{"compound": "orthorhombic antiperovskite Ca₃GeO", "space_group": "Pnma, No. 62", "system": "Ca 2p3/2 core-level photoemission", "method": "HSE06", "core-electron binding energy (CEBE) measured from the VB top [eV]": 345.28}
{"compound": "Ba2 O6 Ti1 Zr1", "space_group": "Fm-3m, No. 225", "system": "Ba 3d core-level photoemission, reference: barium, in space group 229", "method": "r²SCAN", "core-electron binding energy (CEBE) measured from the VB top [eV]": 777.61, "core-level shift [eV]": -2.89, "ΔBE (initial-state contribution) [eV]": -4.64, "final-state contribution to the CLS [eV]": 1.75}